Simulation summary

PdAg2Zn3 (Cmmm) by r2SCAN meta-GGA => N_4d(EF) of Pd in states/(eV·Pd atom) 0.18, N_4d(EF) of Ag in states/(eV·Ag atom) 0.039, N_3d(EF) of Zn in states/(eV·Zn atom) 0.005
Ni2ZnGa (P4/mmm) by r2SCAN meta-GGA => resistivity × MFP, worst axis 8.23 ×10⁻¹⁶ Ω m²
Na2MnTiSe4 (P2/m) by r2SCAN meta-GGA => calculated band gap Eg 0.00 eV
CsBaSb (P63/mmc) by HSE06 hybrid DFT => calculated band gap Eg 1.01 eV
Ta3Rh5 (Cmmm) by r2SCAN meta-GGA => L* (CIELAB colour) 79, CIELAB a* 1, CIELAB b* (+ yellow, − blue) 0.00, CIELAB chroma 1
CaMgZn (P21/c) by r2SCAN meta-GGA => R at λ = 450 nm 69 %, R at λ = 550 nm 77 %, R at λ = 633 nm 79 %, R at λ = 650 nm 79 %
Rb2BeTiSe4 (Fddd) by r2SCAN+rVV10 => mean Bader basin volume V_Bader of Rb 29.5 Å3, mean Bader basin volume V_Bader of Be 2.5 Å3, mean Bader basin volume V_Bader of Ti 10.7 Å3, mean Bader basin volume V_Bader of Se 41.0 Å3
Ba2YCu5S6 (C2/m) by r2SCAN meta-GGA => VB1–VB2 splitting 0.06 eV
Bi6NpO12 (R-3) by r2SCAN shifted to the HSE06 gap => direct-transition absorption onset at α = 1 × 10⁴ cm⁻¹ 3.60 eV, calculated onset–gap separation (E_onset − E_gap) 0.43 eV, direct-transition absorption onset at α = 10 × 10⁴ cm⁻¹ 3.92 eV, direct optical absorption coefficient α at λ = 589 nm 0.00 per μm, limiting efficiency of a 0.5-micrometre-thick solar cell based on the direct absorption spectrum 1.0 %
KBeMnS3 (Cmcm) by r2SCAN meta-GGA => mean Bader basin volume V_Bader of K 20.9 Å3, mean Bader basin volume V_Bader of Be 2.0 Å3, mean Bader basin volume V_Bader of Mn 10.1 Å3, mean Bader basin volume V_Bader of S 29.7 Å3
SrAg4Bi2 (R-3m) by r2SCAN meta-GGA => Vzz at the Sr nucleus -1.21 ×10²¹ V/m², asymmetry parameter η of the Sr EFG tensor 0.00, Sr quadrupolar coupling magnitude 8.89 MHz, frequency of the uppermost Sr NQR line 1.48 MHz, Vzz at the Bi nucleus 8.72 ×10²¹ V/m², asymmetry parameter η of the Bi EFG tensor 0.00
Ca2BiSbO6 (R-3) by r2SCAN meta-GGA => VB1–VB2 splitting 1.11 eV